Computed values

| formula | symmetry | theory | result |
|---|---|---|---|
| Y5RuPt2 | Pbam, orthorhombic | r2SCAN meta-GGA | absorptive part of the interband relative permittivity at 3 eV 12; absorptive part of the interband relative permittivity at 5 eV 7.8 |
| Ag2AuSiSe4 | I-42m, tetragonal | r²SCAN+rVV10 | absorptive part of the interband relative permittivity at 3 eV 3.9; absorptive part of the interband relative permittivity at 5 eV 6.9 |
| Sc3SiC | Cmcm, orthorhombic | r2SCAN meta-GGA | absorptive part of the interband relative permittivity at 0.5 eV 20; absorptive part of the interband relative permittivity at 0.75 eV 13; absorptive part of the interband relative permittivity at 1 eV 12; absorptive part of the interband relative permittivity at 1.25 eV 12; absorptive part of the interband relative permittivity at 1.5 eV 14; absorptive part of the interband relative permittivity at 2 eV 16 |
| In2Ga2Sn | C2/m, monoclinic | r2SCAN meta-GGA | absorptive part of the interband relative permittivity at 3 eV 7.4; absorptive part of the interband relative permittivity at 5 eV 1.4 |
| MnAlO4 | I41md, tetragonal | r²SCAN+U | absorptive part of the interband relative permittivity at 3 eV 3.7; absorptive part of the interband relative permittivity at 5 eV 6.4 |
| TaNbNi4Ir2 | Amm2 | r2SCAN meta-GGA | absorptive part of the interband relative permittivity at 3 eV 29; absorptive part of the interband relative permittivity at 5 eV 11 |
| Hf2Mn2Al | P4/mbm, tetragonal | r2SCAN meta-GGA | absorptive part of the interband relative permittivity at 3 eV 16; absorptive part of the interband relative permittivity at 5 eV 8.2 |
| La2Rh4SnGe3 | P-4m2, tetragonal | r2SCAN meta-GGA | absorptive part of the interband relative permittivity at 0.5 eV 54; absorptive part of the interband relative permittivity at 0.75 eV 46; absorptive part of the interband relative permittivity at 1 eV 46; absorptive part of the interband relative permittivity at 1.25 eV 29; absorptive part of the interband relative permittivity at 1.5 eV 17; absorptive part of the interband relative permittivity at 2 eV 15 |
| Sc2CoPt | Fm-3m, cubic | r2SCAN meta-GGA | absorptive part of the interband relative permittivity at 3 eV 9.3; absorptive part of the interband relative permittivity at 5 eV 11 |
| Pt4Cu7Au | P-3m1, trigonal | r2SCAN meta-GGA | absorptive part of the interband relative permittivity at 3 eV 9.6; absorptive part of the interband relative permittivity at 5 eV 5.1 |
| MnNi6In | P4/mmm, tetragonal | r2SCAN meta-GGA | absorptive part of the interband relative permittivity at 0.5 eV 40; absorptive part of the interband relative permittivity at 0.75 eV 43; absorptive part of the interband relative permittivity at 1 eV 34; absorptive part of the interband relative permittivity at 1.25 eV 31; absorptive part of the interband relative permittivity at 1.5 eV 26; absorptive part of the interband relative permittivity at 2 eV 26 |
| Sr3Ir4Si4 | I-43m, cubic | r2SCAN meta-GGA | absorptive part of the interband relative permittivity at 3 eV 7.3; absorptive part of the interband relative permittivity at 5 eV 9.3 |
| Zr3Ir2Pd | Cmmm, orthorhombic | r2SCAN meta-GGA | absorptive part of the interband relative permittivity at 3 eV 11; absorptive part of the interband relative permittivity at 5 eV 12 |
| Pd5Bi2 | Cccm, orthorhombic | r2SCAN meta-GGA | absorptive part of the interband relative permittivity at 0.5 eV 80; absorptive part of the interband relative permittivity at 0.75 eV 54; absorptive part of the interband relative permittivity at 1 eV 40; absorptive part of the interband relative permittivity at 1.25 eV 37; absorptive part of the interband relative permittivity at 1.5 eV 32; absorptive part of the interband relative permittivity at 2 eV 25 |
| Mn2TaGe | I4/mmm | r2SCAN meta-GGA | absorptive part of the interband relative permittivity at 3 eV 15; absorptive part of the interband relative permittivity at 5 eV 10 |
| Fe2C | P-31m | r2SCAN meta-GGA | absorptive part of the interband relative permittivity at 0.5 eV 67; absorptive part of the interband relative permittivity at 0.75 eV 46; absorptive part of the interband relative permittivity at 1 eV 33; absorptive part of the interband relative permittivity at 1.25 eV 26; absorptive part of the interband relative permittivity at 1.5 eV 23; absorptive part of the interband relative permittivity at 2 eV 21 |
| YScNiCu | F-43m | r2SCAN meta-GGA | absorptive part of the interband relative permittivity at 0.5 eV 51; absorptive part of the interband relative permittivity at 0.75 eV 22; absorptive part of the interband relative permittivity at 1 eV 15; absorptive part of the interband relative permittivity at 1.25 eV 8.6; absorptive part of the interband relative permittivity at 1.5 eV 6.7; absorptive part of the interband relative permittivity at 2 eV 10 |
| Sr2Ag4SnSb3 | P-4m2, tetragonal | r²SCAN+rVV10 | absorptive part of the interband relative permittivity at 0.5 eV 62; absorptive part of the interband relative permittivity at 0.75 eV 27; absorptive part of the interband relative permittivity at 1 eV 19; absorptive part of the interband relative permittivity at 1.25 eV 10; absorptive part of the interband relative permittivity at 1.5 eV 7.9; absorptive part of the interband relative permittivity at 2 eV 11 |
| BaIn2Bi2 | P63/mmc | r²SCAN+rVV10 | absorptive part of the interband relative permittivity at 3 eV 17; absorptive part of the interband relative permittivity at 5 eV 6.5 |
| Ni2PtAu | P4/nmm, tetragonal | r2SCAN meta-GGA | absorptive part of the interband relative permittivity at 3 eV 11; absorptive part of the interband relative permittivity at 5 eV 5.5 |
| Rh6PtCu | C2/m, monoclinic | r2SCAN meta-GGA | absorptive part of the interband relative permittivity at 0.5 eV 295; absorptive part of the interband relative permittivity at 0.75 eV 200; absorptive part of the interband relative permittivity at 1 eV 118; absorptive part of the interband relative permittivity at 1.25 eV 72; absorptive part of the interband relative permittivity at 1.5 eV 49; absorptive part of the interband relative permittivity at 2 eV 29 |
| Y2HfRh5B2 | P4/mbm | r2SCAN meta-GGA | absorptive part of the interband relative permittivity at 3 eV 13; absorptive part of the interband relative permittivity at 5 eV 12 |
| K2PtNpO6 | I4/mmm, tetragonal | r2SCAN meta-GGA | absorptive part of the interband relative permittivity at 0.5 eV 24; absorptive part of the interband relative permittivity at 0.75 eV 8.5; absorptive part of the interband relative permittivity at 1 eV 2.7; absorptive part of the interband relative permittivity at 1.25 eV 1.9; absorptive part of the interband relative permittivity at 1.5 eV 3.3; absorptive part of the interband relative permittivity at 2 eV 6.2 |
| FeNi5 | Cmmm | r2SCAN meta-GGA | absorptive part of the interband relative permittivity at 0.5 eV 42; absorptive part of the interband relative permittivity at 0.75 eV 35; absorptive part of the interband relative permittivity at 1 eV 36; absorptive part of the interband relative permittivity at 1.25 eV 37; absorptive part of the interband relative permittivity at 1.5 eV 32; absorptive part of the interband relative permittivity at 2 eV 27 |
| Sc2SnO2 | I4/mmm | r2SCAN meta-GGA | absorptive part of the interband relative permittivity at 0.5 eV 3.3; absorptive part of the interband relative permittivity at 0.75 eV 1.3; absorptive part of the interband relative permittivity at 1 eV 0.71; absorptive part of the interband relative permittivity at 1.25 eV 0.46; absorptive part of the interband relative permittivity at 1.5 eV 0.57; absorptive part of the interband relative permittivity at 2 eV 4.8 |
| Mg2ZrZn | P4mm | r2SCAN meta-GGA | absorptive part of the interband relative permittivity at 0.5 eV 42; absorptive part of the interband relative permittivity at 0.75 eV 37; absorptive part of the interband relative permittivity at 1 eV 37; absorptive part of the interband relative permittivity at 1.25 eV 33; absorptive part of the interband relative permittivity at 1.5 eV 26; absorptive part of the interband relative permittivity at 2 eV 26 |
| Sc3PdAg2 | P4/mmm, tetragonal | r2SCAN meta-GGA | absorptive part of the interband relative permittivity at 3 eV 7.3; absorptive part of the interband relative permittivity at 5 eV 8.7 |
| La3Mg2Pd2Si4 | Immm, orthorhombic | r2SCAN meta-GGA | absorptive part of the interband relative permittivity at 3 eV 13; absorptive part of the interband relative permittivity at 5 eV 8.4 |
| Sr2PtAuIn4 | Amm2, orthorhombic | r2SCAN meta-GGA | absorptive part of the interband relative permittivity at 3 eV 13; absorptive part of the interband relative permittivity at 5 eV 4.2 |
| V6Mo | R-3, rhombohedral | r2SCAN meta-GGA | absorptive part of the interband relative permittivity at 0.5 eV 89; absorptive part of the interband relative permittivity at 0.75 eV 29; absorptive part of the interband relative permittivity at 1 eV 17; absorptive part of the interband relative permittivity at 1.25 eV 17; absorptive part of the interband relative permittivity at 1.5 eV 21; absorptive part of the interband relative permittivity at 2 eV 24 |
| ZrCrCo4 | F-43m, cubic | r2SCAN meta-GGA | absorptive part of the interband relative permittivity at 3 eV 18; absorptive part of the interband relative permittivity at 5 eV 9.3 |
| ZrCu4Zn8 | I4/mmm, tetragonal | r2SCAN meta-GGA | absorptive part of the interband relative permittivity at 3 eV 14; absorptive part of the interband relative permittivity at 5 eV 7.2 |